First-principles data

## CaMg6Zn6 (10-11) (P6/mmm), d_slab = 12.6 Å
r2SCAN+D3(BJ)-ATM results
surface formation energy: 1.06 J/m^2

## Ge2PtSe2Te2 (C2/m), 2D form, 3-layer slab
HSE06+D3 results
mean NN distance: 2.507 Å
vertical distance between the top and bottom atoms: 22.92 Å
average interlayer spacing: 8.354 Å

## BaPtGa (P213), neutral Ga vacancy, 24-atom cell
PBEsol results
density of electronic states g(E) within roughly 0.4 eV on either side of the Fermi level: 0.569 states/eV per atom

## Ba2AuSe (Cmcm)
PBEsol results
Debye temperature (elastic): 150.5 K

## La4YSe5 (110) (I4/mmm), d_slab = 6.0 Å
PBEsol results
surface formation energy: 0.53 J/m^2

## ordered Mg0.25Zn0.75Te (11-20) (P3m1), d_slab = 6.5 Å
GAM results
remark: doubtful: it includes the strain energy of another functional's geometry
surface formation energy: 0.19 J/m^2

## Ca2Pt4ZnSn3 (P-4m2), Pt_i[0], 30-atom supercell, referenced to the pure elements
PET-OMat-S (machine-learned potential) results
E_form: 0.62 eV

## Ru3Ir (100) (Pmmn), d_slab = 6.4 Å
WC results
remark: doubtful
density of electronic states g(E) within roughly 0.2 eV on either side of the Fermi level: 1.330 states/eV per atom

## α-NbO2 (I41/a), neutral H interstitial, 48-atom cell, O-rich
HSE06 results
remark: doubtful: it includes the strain energy of another functional's geometry
E_form: 1.24 eV

## LaZnGe2 (Cmcm)
WC results
remark: doubtful: it includes the strain energy of another functional's geometry
formation enthalpy: -0.57 eV atom⁻¹

## Co3Zn (P4/mmm), V_Co[0] (next to 12 Co), 32-atom simulation cell
PBEsol+DMFT results
largest local d moment surviving at long times in the paramagnet: 0.796 μ_B
highest instantaneous on-site magnetic moment of the d electrons: 1.609 μ_B

## Ti2GaC MAX phase (11-20) (P63/mmc), d_slab = 4.6 Å
AM05 results
remark: doubtful: it includes the strain energy of another functional's geometry
surface formation energy: 2.64 J/m^2

## Rb2K2RhO4 (C2/m), Pt_Rh, 1-in-4 replacement
HSE06 results
calculated electronic gap between occupied and empty levels: 1.208 eV
total spin moment m_s of the cell: 11 μ_B
maximum local spin moment: 1.540 μ_B

## Nb2Au (P4/nmm)
AM05 results
density of electronic states g(E) within roughly 0.4 eV on either side of the Fermi level: 0.829 states/eV per atom

## PdGeBi (C2/m)
PBEsol results
average volume per atom: 21.8 A^3/atom

## Mg14InBi (P4/mmm), neutral Mg interstitial, 32-atom cell, from the pure elements
LDA results
remark: doubtful: it includes the strain energy of another functional's geometry
E_form: 1.73 eV